monoclinic Cd2P3I (space group C2/c), (001) slab, 14.7 Å film / PBEsol (remark: doubtful: a missing or small moment may come from starting with too little spin, or none) / work function: 4.94 eV
FeB-type HfSi (space group Pnma), (100) surface, 3.4 Å film / r2SCAN / work function: 3.10 eV
monoclinic NiCoGeSi (space group P21), (001) slab, 4.5 Å film / PBEsol / work function: 4.68 eV
WVS2Se2, Fe_W defect in a sheet, 25% Fe / vdW-DF2 (remark: doubtful) / work function: 5.80 eV
WMo3 (space group Cmme), (110) surface, 6.5 Å film / PBE / work function: 4.19 eV
PdNiSi2 (space group P21/m), (001) surface, 11.7 Å film / PBE / work function: 4.63 eV
intermetallic CoPt, film, in (11-20) orientation,, about 8 Å thick ({110} on the underlying cubic axes), with Ir for the outermost Co / PBE / work function: 5.14 eV
Ti2CoCu (space group P21/m), (010) surface, 6.0 Å film / r2SCAN / work function: 3.45 eV
cubic intermetallic FeCo (space group Pm-3m), (110) slab, 9.9 Å film / PBEsol / work function: 4.99 eV
TiNiGe (space group Pnma), (100) surface, 12.4 Å film / PW91 / work function: 2.98 eV
molybdenum selenide (MoSe2), V_Mo⁰ defect in a sheet, under -1% of biaxial strain in its plane, 36-atom cell / vdW-DF2 / work function: 5.18 eV
orthorhombic calcium zinc oxide (CaZn3O4) (space group Amm2), (010) slab, 3.9 Å film / r2SCAN / work function: 5.70 eV
monoclinic intermetallic MgPb (space group C2/m), (100) slab, 16.4 Å film / vdW-DF2 / work function: 3.50 eV
orthorhombic ordered TiGe0.5Si1.5 (space group C2221), (110) slab, 6.0 Å film / PBEsol / work function: 4.72 eV
Zn, (0001) film, about 7 Å thick, with Ga for the outermost Zn / PBEsol / work function: 3.78 eV
monoclinic SnHf3Se2S6 (space group C2/m), nanosheet, 2 layers / PBE+D3(BJ) / work function: 6.20 eV
monoclinic sodium zinc germanide (Na6ZnGe2) (space group C2/m), (010) slab, 10.4 Å film / PBEsol (remark: doubtful) / work function: 3.15 eV
trigonal NbSSe (space group P-3m1), nanosheet, 3 layers / PBE+D3(BJ) (remark: doubtful) / work function: 5.87 eV
rhombohedral gallium nitride (GaN) (space group R-3m), (11-20) slab, 7.9 Å film / PBE+D3(BJ) / work function: 4.47 eV [measured: GaN (P63mc): work function = 4.1 eV]
cubic PbBaSO6 (space group F-43m), (110) slab, 5.9 Å film / optB86b-vdW (remark: doubtful: the cells may differ in a second way, such as a distortion that only some of them made, so their differences needn't come from the stated change) / work function: 4.17 eV
orthorhombic PtIrGeSi (space group Pmn21), (100) slab, 5.4 Å film / r2SCAN / work function: 4.86 eV
tetragonal intermetallic CoPt3Ni2 (space group P4/mmm), (110) slab, 3.8 Å film / PBEsol / work function: 5.48 eV
orthorhombic tantalum vanadium carbide (Ta2VC3) (space group Immm), (010) slab, 6.5 Å film / PBE / work function: 3.44 eV
tetragonal yttrium ruthenium phosphide (YRu2P2) (space group I4/mmm), (100) slab, 10.0 Å film / PBE / work function: 4.16 eV